Relaxed structures from a DFT study of Al on Hf's site next to W on Hf's site in HfZrO4 (Pc); polar orthorhombic phase, Hf and Zr in alternate (001) planes

They can include metastable forms, forms that only their symmetry keeps from distorting, and reference structures, such as a clean host or a free molecule. Many lattices were held, and may come from another functional. Learned potentials proposed many of the starting structures, and made any amorphous part.

A supercell with the defect (1 Al, 22 Hf, 96 O, 1 W and 24 Zr atoms, charge -2, net moment 3 μB), relaxed in HSE06:
144
Lattice="-5.2731 -10.1022 5.0861 -5.25 5.0511 -10.1482 5.2808 -5.0511 -10.1641" pbc="T T T"
Zr -0.148 -1.19 -17.773
O -1.392 -4.881 -16.51
O -1.409 0.176 -16.481
O -0.648 -2.251 -15.999
Hf -2.443 -6.215 -15.236
Hf 0.223 -3.916 -15.249
W -2.205 -1.239 -15.045
O -3.814 -5.245 -13.956
O -1.181 -4.869 -13.984
O -3.769 -0.142 -14.041
O -1.147 0.211 -13.914
O -1.907 -7.244 -13.454
O 0.715 -2.884 -13.452
O -4.548 -7.929 -13.412
O -4.55 -2.873 -13.402
O -1.946 -2.17 -13.218
Zr -2.774 -8.918 -12.677
Zr -5.428 -6.249 -12.677
Zr -0.141 -6.236 -12.695
Zr -2.799 -3.896 -12.652
Zr 2.5 -3.883 -12.709
Zr -0.115 -1.207 -12.652
Zr -2.774 1.161 -12.719
O -4.035 -10.293 -11.403
O -1.405 -9.931 -11.402
O -4.051 -5.232 -11.403
O 1.237 -5.24 -11.414
O -1.397 -4.887 -11.43
O 3.857 -4.864 -11.416
O -4.023 -0.19 -11.447
O -1.396 0.184 -11.383
O -3.351 -7.904 -10.886
O -0.714 -7.263 -10.91
O 1.93 -2.846 -10.926
O -5.97 -2.175 -10.884
O -3.355 2.2 -10.899
O -5.97 -7.243 -10.85
O -3.329 -2.889 -10.807
O -0.688 -2.202 -10.837
Hf -5.098 -3.847 -10.151
Hf -5.058 1.174 -10.166
Hf -2.438 -11.29 -10.144
Hf -5.071 -8.927 -10.146
Hf 0.211 -8.903 -10.123
Hf -2.437 -6.229 -10.138
Hf 2.827 -6.218 -10.147
Hf 0.213 -3.883 -10.144
Hf -2.421 -1.195 -10.142
O -3.803 -10.285 -8.882
O -1.17 -9.95 -8.889
O -3.836 -5.251 -8.883
O 1.456 -5.237 -8.858
O -6.454 -4.854 -8.865
O -1.186 -4.857 -8.932
O 4.088 -4.89 -8.899
O -3.807 -0.177 -8.913
O -6.437 0.178 -8.924
O -1.167 0.158 -8.853
O -1.913 -12.3 -8.358
O -4.561 -7.928 -8.35
O -1.918 -7.282 -8.417
O 3.366 -7.245 -8.388
O 0.74 -2.811 -8.431
O -7.206 -2.17 -8.358
O -4.528 2.179 -8.363
O 0.709 -7.899 -8.348
O -7.197 -7.217 -8.323
O -4.597 -2.863 -8.348
O -1.93 -2.175 -8.316
Zr -0.145 -11.278 -7.593
Zr -2.772 -8.914 -7.604
Zr 2.462 -8.857 -7.581
Zr -5.431 -6.247 -7.598
Zr -2.829 -3.873 -7.614
Zr -8.053 -3.85 -7.586
Zr -5.429 -1.171 -7.629
Zr -2.764 1.158 -7.607
Zr -0.188 -6.165 -7.539
Zr 2.392 -3.88 -7.481
Zr -0.143 -1.252 -7.543
O -1.724 -5.12 -6.527
O 0.81 -4.841 -6.395
O -4.036 -0.202 -6.357
O -4.046 -10.29 -6.308
O 1.22 -10.263 -6.325
O -1.425 -9.939 -6.328
O -9.332 -5.226 -6.309
O -4.193 -5.203 -6.308
O -6.742 -4.878 -6.306
O -1.403 0.131 -6.306
O -0.72 -12.297 -5.774
O -3.377 -7.901 -5.822
O 1.931 -7.866 -5.799
O -6 -7.26 -5.773
O -0.733 -7.273 -5.779
O -3.375 -2.87 -5.782
O -8.636 -2.836 -5.79
O -6.009 -2.2 -5.82
O -3.32 2.17 -5.795
O 1.914 -2.811 -5.72
O -0.688 -2.324 -5.747
Hf 0.164 -13.984 -5.06
Hf 0.209 -8.89 -5.057
Hf -7.729 -6.248 -5.055
Hf -2.491 -6.227 -5.069
Hf -5.129 -3.86 -5.058
Hf -2.398 -1.254 -5.062
Hf -2.459 -11.292 -5.036
Hf -5.089 -8.939 -5.048
Al 0.348 -3.745 -4.948
O -1.12 -4.798 -3.982
O -3.805 -10.244 -3.792
O -1.188 -9.918 -3.803
O -9.085 -5.228 -3.792
O -3.827 -5.216 -3.798
O -6.463 -4.883 -3.788
O -3.814 -0.201 -3.824
O -1.173 0.164 -3.802
O -4.543 -7.893 -3.273
O -7.184 -7.248 -3.258
O -1.913 -7.189 -3.256
O -4.563 -2.865 -3.268
O 0.698 -2.877 -3.291
O -1.95 -12.293 -3.227
O -1.941 -2.153 -3.229
Zr -0.123 -6.152 -2.662
Zr -2.769 -3.862 -2.56
Zr -2.774 -8.89 -2.522
Zr -5.418 -6.228 -2.512
Zr -0.135 -1.208 -2.527
O -1.39 -4.855 -1.329
O -4.048 -10.267 -1.239
O -1.42 -9.911 -1.248
O -4.038 -5.224 -1.245
O -3.358 -7.893 -0.708
O -5.987 -7.264 -0.723
O -3.346 -2.854 -0.724
O -0.719 -2.196 -0.716
Hf -2.454 -11.261 0.03
Hf -5.087 -8.927 0.025
Hf -2.436 -6.207 -0.016
O -3.829 -10.267 1.285
O -3.821 -5.218 1.282
O -4.581 -7.916 1.819
